DFT results

| crystal | symmetry | system | functional | remark | Seebeck coefficient at 600 K (doping 1e+18 per cm³) [μV/K] | Seebeck coefficient at 600 K (doping 1e+19 per cm³) [μV/K] | Seebeck coefficient at 600 K (doping 1e+20 per cm³) [μV/K] | Seebeck coefficient at 600 K (doping 1e+21 per cm³) [μV/K] |
|---|---|---|---|---|---|---|---|---|
| BaHfAs$_2$O$_8$ | No. 12 | valence-band holes | HSE06 + SOC | - | 794 | 595 | 397 | 202 |
| CuNa$_5$O$_2$S | No. 123 | valence-band holes | r2SCAN + SOC | The holes are so heavy that they may hop rather than move in bands, which the calculation assumes | 830 | 632 | 434 | 240 |
| Ca3Si2P4 | P21/c | holes | r2SCAN + SOC | The undoped crystal's own electrons and holes change the coefficient by 10 μV/K or more up to 10¹⁸ per cm³ at 900 K, and the second set's often at heavier doping and lower temperature too. Those values hang on the gap, and on giving electrons and holes the same relaxation time. r2SCAN usually makes a gap too narrow. HSE06 gives these bands a gap of 1.52 eV | 547 | 350 | 164 | 64 |
| BiTiNbO6 | P1 | holes | r2SCAN + SOC | - | 739 | 541 | 343 | 145 |
| HgGeSe | No. 156 | electron transport | HSE06 + SOC | - | -73 | -208 | -149 | -54 |
| TlBS$_3$ | No. 14 | electron transport | r2SCAN + SOC | - | -629 | -431 | -242 | -91 |
| Ga$_2$Ca$_3$O$_6$ | No. 139 | valence-band holes | r2SCAN + SOC | - | 627 | 429 | 235 | 99 |
| AlAgGeO$_4$ | No. 82 | valence-band holes | r2SCAN + SOC | - | 830 | 632 | 434 | 234 |
| Sr$_3$BO$_3$As | No. 194 | electron transport | r2SCAN + SOC | - | -483 | -296 | -178 | -118 |
| BaMg$_2$P$_2$O$_8$ | No. 148 | valence-band holes | r2SCAN + SOC | - | 808 | 610 | 412 | 219 |
| Ta$_2$InBiO$_8$ | No. 2 | electron transport | r2SCAN + SOC | - | -744 | -546 | -348 | -148 |
| HfSc$_2$S$_5$ | No. 63 | valence-band holes | HSE06 + SOC | - | 554 | 357 | 174 | 59 |
| Pd$_2$Ni$_2$TiHf$_2$As$_4$ | No. 6 | valence-band holes | HSE06 + SOC | - | 1 | 2 | 14 | 43 |
| ScTlSe$_2$ | No. 166 | electron transport | HSE06 + SOC | - | -667 | -470 | -275 | -106 |
| MgLaBaSbO$_6$ | No. 216 | valence-band holes | r2SCAN + SOC | - | 806 | 608 | 410 | 214 |
| tetragonal TmAgTe2 | - | holes | r2SCAN + SOC | The undoped crystal's own electrons and holes change the coefficient by 10 μV/K or more up to 10¹⁸ per cm³ at 900 K, and the second set's often at heavier doping and lower temperature too. Those values hang on the gap, and on giving electrons and holes the same relaxation time. r2SCAN usually makes a gap too narrow. In the DFT code and without spin-orbit coupling, HSE06 gives these bands a gap of 1.40 eV | 532 | 339 | 172 | 71 |
| half-Heusler FeTaSb | - | electron transport | HSE06 + SOC | - | -567 | -370 | -185 | -88 |
| YPSe$_4$ | No. 2 | valence-band holes | HSE06 + SOC | - | 698 | 500 | 303 | 111 |
| HfNI | No. 166 | electron transport | r2SCAN + SOC | The undoped crystal's own electrons and holes change the coefficient by 10 μV/K or more up to 10¹⁹ per cm³ at 900 K, and the second set's often at heavier doping and lower temperature too. Those values hang on the gap, and on giving electrons and holes the same relaxation time. r2SCAN usually makes a gap too narrow. HSE06 gives these bands a gap of 1.32 eV | -649 | -453 | -255 | -70 |
| Mg$_5$SrSb$_4$ | No. 164 | valence-band holes | HSE06 + SOC | - | 471 | 285 | 131 | 39 |
| Ga4TiO8 | C2/m | electrons | r2SCAN + SOC | - | -712 | -514 | -317 | -123 |
| PdCs$_2$I$_2$Br$_4$ | No. 139 | valence-band holes | HSE06 + SOC | - | 651 | 454 | 267 | 111 |
| Cu$_4$SiP$_8$ | No. 88 | valence-band holes | HSE06 + SOC | - | 692 | 494 | 296 | 112 |
| ZrOF$_2$ | No. 29 | electron transport | r2SCAN + SOC | - | -828 | -629 | -431 | -233 |